When RaBaBr₄ [#11] is calculated with r2SCAN+rVV10, the magnetic moment per atom is 0.00 μB/atom.

When lanthanum tantalate [#13] is calculated with r²SCAN, the magnetic moment per atom is 0.00 μB/atom.

When phosphorus trichloride [#173] is calculated with r2SCAN+D4, the magnetic moment per atom is 0.00 μB/atom.

We ran r2SCAN+rVV10 on Hg2O [P3112] and found that its magnetic moment per atom is 0.00 μB/atom.

When Pr2Tc2O7 [Fd-3m] is calculated with r²SCAN (remark: 4f moments left out), the magnetic moment per atom is 0.00 μB/atom.

We ran r²SCAN on Th₂AsON [#156] and found that its magnetic moment per atom is 0.00 μB/atom.

We ran r²SCAN on rubidium tetrachloromanganate(II) [#55] and found that its magnetic moment per atom is 0.00 μB/atom.

When Cr₂VMoO₈ [#71] is calculated with r2SCAN+U (remark: the magnetic order is undecided), the magnetic moment per atom is 0.58 μB/atom.

When Li5AgAs2 [R3m] is calculated with r2SCAN+rVV10, the magnetic moment per atom is 0.00 μB/atom.

When MnFeOF₃ [#113] is calculated with r2SCAN+U, the magnetic moment per atom is 0.00 μB/atom.

When cupric oxide [#139] is calculated with r²SCAN, the magnetic moment per atom is 0.00 μB/atom.

When Ni₁₂Fe₁₁TiO₃₂ [#166] is calculated with r2SCAN+U (remark: the magnetic order is undecided), the magnetic moment per atom is 0.07 μB/atom.

We ran r²SCAN on EuMnO₂ [#123] and found that its magnetic moment per atom is 0.76 μB/atom.

When Li₂PdF₆ [#162] is calculated with r2SCAN+rVV10, the magnetic moment per atom is 0.00 μB/atom.

When ScMoC₂ [#194] is calculated with r²SCAN, the magnetic moment per atom is 0.00 μB/atom.

We ran PBE on palladium(II) oxychloride [#141] and found that its magnetic moment per atom is 0.00 μB/atom.

When boron phosphate [#9] is calculated with HSE06, the magnetic moment per atom is 0.00 μB/atom.

We ran r²SCAN on NaCuMnS₂ [#43] and found that its magnetic moment per atom is 0.00 μB/atom.

We ran r2SCAN+D4 on BiXeF9 [P1] and found that its magnetic moment per atom is 0.00 μB/atom.

We ran r2SCAN+D4 on HS₂O₄F₃ [#2] and found that its magnetic moment per atom is 0.00 μB/atom.

We ran r2SCAN+rVV10 on Rb₂NaAu₃Bi₂ [#11] and found that its magnetic moment per atom is 0.00 μB/atom.

We ran PBE on titanium monosulfide [#221] and found that its magnetic moment per atom is 0.00 μB/atom.

When NaCrTc2O6 [Cm] is calculated with HSE06, the magnetic moment per atom is 0.00 μB/atom.

When Na₂MgSe₂ [#60] is calculated with r2SCAN+rVV10, the magnetic moment per atom is 0.00 μB/atom.